crystal; case; theory; remark; electronic energy of the first intermediate relative to the separated reactants (adduct) [kJ/mol]
H₃O⁺-promoted Si–O hydrolysis of the PSG cluster model SiF₃-OPO(OH)₂ in water; explicit solvation by 3 further H2O, 1 mol dm⁻³ etchant, by an associative mechanism; ωB97M-V/SMD//B3LYP-D4; "this method missed its lab check; probably too high, as the hydronium must stay beside the bond"; -58.1